SiC [P6_3mc, No. 186], B on C's site at the Si core of the Frank partial of vacancy type, polytype 4H, Burgers vector b = 1/4[0001], line sense ⟨11-20⟩, fault lying in (0001), best core structure located, defects 12.3 Å apart along the core; dielectric-dependent r2SCAN hybrid on r2SCAN geometries (remark: the same calculation in r2SCAN missed its lab check in Si); dislocation binding energy of the defect with charge -1, positive if attractive 1.21 eV
Si [Fd-3m], C on Si's site at the 30° Shockley partial, Burgers vector 1/6⟨112⟩, line along ⟨110⟩, glide plane (111), core structure: glide set, with its core atoms paired along the line, one defect per 15.4 Å of line; HSE06 on r2SCAN geometries (remark: the same calculation in r2SCAN missed its lab check); defect–dislocation binding energy at E_F = E_V + 0.16 eV, positive for attraction 0.66 eV; defect–dislocation binding energy at E_F = E_V + 1.11 eV, positive for attraction 0.66 eV
GaAs [F-43m, No. 216], As-core 30° Shockley partial with As on the Ga site,, Burgers vector 1/6⟨112⟩, line along ⟨110⟩, glide plane (111), core structure: glide set, with its core atoms paired along the line, one defect per 16.0 Å of line; HSE06 on r2SCAN geometries (remark: the same calculation in r2SCAN missed its lab check in Si); segregation energy from the bulk (charge state +1) to the dislocation core (charge state 0), Fermi level at mid-gap, sign chosen so that positive means attraction 0.85 eV; dislocation binding energy of the defect with charge 0, positive if attractive 1.03 eV
Al [Fm-3m, No. 225], Y solute substituting for Al at the edge dislocation with Burgers vector 1/2⟨110⟩, b = 1/2⟨110⟩, line direction ⟨112⟩, slip plane (111), defect spacing of 9.8 Å along the line; RPBE on PBEsol geometries (remark: the same calculation in r2SCAN missed its lab check); E_b to the dislocation, positive if attractive 0.90 eV
Ge [Fd-3m], Ge vacancy at the 90° Shockley partial, Burgers vector 1/6⟨112⟩, line along ⟨110⟩, glide plane (111), core structure: glide set, with the double-period reconstruction, one defect per 16.1 Å of line; HSE06 on r2SCAN geometries (remark: the same calculation in r2SCAN missed its lab check in Si; an electronic state is unsure); segregation energy from the bulk (charge state -2) to the dislocation core (charge state -1), Fermi level at mid-gap, sign chosen so that positive means attraction 1.57 eV; dislocation binding energy of the defect with charge 0, positive if attractive 1.71 eV; dislocation binding energy of the defect with charge -1, positive if attractive 1.61 eV; dislocation binding energy of the defect with charge -2, positive if attractive 1.49 eV
Ir [Fm-3m, No. 225], Al solute substituting for Ir at the edge dislocation with Burgers vector 1/2⟨110⟩, b = 1/2⟨110⟩, line direction ⟨112⟩, slip plane (111), defect spacing of 9.4 Å along the line; r2SCAN on PBEsol geometries (remark: this method missed its lab check in other metals); E_b to the dislocation, positive if attractive 0.48 eV
Mo [Im-3m, No. 229], interstitial oxygen atom at the 71° 1/2⟨111⟩ dislocation (mixed character), b = 1/2⟨111⟩, line direction ⟨111⟩, slip plane (110), defect spacing of 8.1 Å along the line; RPBE on PBEsol geometries (remark: the same calculation in r2SCAN missed its lab check in other metals); E_b to the dislocation, positive if attractive 2.11 eV
GaN [P6_3mc, No. 186], Si_Ga at an a-type edge threading dislocation, Burgers vector 1/3⟨11-20⟩, line along [0001], glide plane (1-100), core structure: 5/7 ring, one defect per 10.4 Å of line; HSE06 on r2SCAN geometries (remark: the same calculation in r2SCAN missed its lab check in Si); dislocation binding energy of the defect with charge +1, positive if attractive 0.83 eV
Cu [Fm-3m, No. 225], substitutional V on the Cu site at the 1/2⟨110⟩ 60° dislocation, b = 1/2⟨110⟩, line direction ⟨110⟩, slip plane (111), defect spacing of 7.6 Å along the line; RPBE on PBEsol geometries (remark: the same calculation in r2SCAN missed its lab check); E_b to the dislocation, positive if attractive 0.11 eV
Au [Fm-3m, No. 225], substitutional Nb on the Au site at the 1/2⟨110⟩ 60° dislocation, b = 1/2⟨110⟩, line direction ⟨110⟩, slip plane (111), defect spacing of 8.7 Å along the line; PBEsol (remark: the same calculation in r2SCAN missed its lab check in other metals; only the best place tried, as it's hardly bound or is repelled); E_b to the dislocation, positive if attractive -0.07 eV
GaP [F-43m, No. 216], Ni_i at the 30° P-core Shockley partial, Burgers vector 1/6⟨112⟩, line along ⟨110⟩, glide plane (111), core structure: glide set, with its core atoms paired along the line, one defect per 15.4 Å of line; dielectric-dependent r2SCAN hybrid on r2SCAN geometries (remark: the same calculation in r2SCAN missed its lab check in Si; includes the potential of a charged line, which depends on the cell); segregation energy from the bulk (charge state 0) to the dislocation core (charge state -1), Fermi level at mid-gap, sign chosen so that positive means attraction 1.02 eV
Rh [Fm-3m, No. 225], Sn solute substituting for Rh at the edge dislocation with Burgers vector 1/2⟨110⟩, b = 1/2⟨110⟩, line direction ⟨112⟩, slip plane (111), defect spacing of 9.3 Å along the line; r2SCAN on PBEsol geometries (remark: this method missed its lab check in other metals); E_b to the dislocation, positive if attractive 0.63 eV
W [Im-3m, No. 229], C interstitial at the 1/2⟨111⟩ screw dislocation, 1/2⟨111⟩ dislocation, line along ⟨111⟩, one defect every 8.2 Å along the dislocation; RPBE on PBEsol geometries (remark: the same calculation in r2SCAN missed its lab check); E_b to the dislocation, positive if attractive 1.56 eV
Nb [Im-3m, No. 229], H interstitial at the 1/2⟨111⟩ screw dislocation, 1/2⟨111⟩ dislocation, line along ⟨111⟩, one defect every 8.5 Å along the dislocation; PBEsol (remark: the same calculation in r2SCAN missed its lab check in other metals); E_b to the dislocation, positive if attractive 0.04 eV
CdTe [F-43m, No. 216], antimony on the tellurium site at the undissociated screw dislocation, Burgers vector 1/2⟨110⟩, line along ⟨110⟩, core structure: shuffle set, in the middle of a six-membered ring, one defect per 18.5 Å of line; r2SCAN (remark: this method missed its lab check in Si; the core shifts or is rebuilt, so it depends on the defects' spacing); defect–dislocation binding energy at E_F = E_V + 0.12 eV, positive for attraction 1.02 eV; defect–dislocation binding energy at E_F = E_V + 1.07 eV, positive for attraction 0.10 eV
Ru [P63/mmc], In on Ru's site at the prismatic ⟨a⟩ edge dislocation, Burgers vector 1/3⟨11-20⟩, line along [0001], glide plane (1-100), one defect per 8.5 Å of line; PBEsol (remark: the same calculation in r2SCAN missed its lab check in other metals); E_b to the dislocation, positive if attractive 2.09 eV
Co [P6_3/mmc, No. 194], Ge replacing Co at the 1/3⟨11-20⟩(0001) edge dislocation, 1/3⟨11-20⟩(0001) slip system, line direction ξ = ⟨1-100⟩, 1 defect per 8.7 Å of line length; RPBE (remark: the same calculation in r2SCAN missed its lab check in other metals); E_b to the dislocation, positive if attractive 0.14 eV
C [Fd-3m, No. 227], C vacancy in the core of an undissociated 60° dislocation, Burgers vector 1/2⟨110⟩, line along ⟨110⟩, glide plane (111), core structure: glide set, with a 5/7 ring and its core atoms paired along the line, one defect per 10.1 Å of line; r2SCAN (remark: this method missed its lab check in Si); segregation energy from the bulk (charge state -1) to the dislocation core (charge state 0), Fermi level at mid-gap, sign chosen so that positive means attraction 4.29 eV; dislocation binding energy of the defect with charge 0, positive if attractive 4.67 eV; dislocation binding energy of the defect with charge -1, positive if attractive 3.61 eV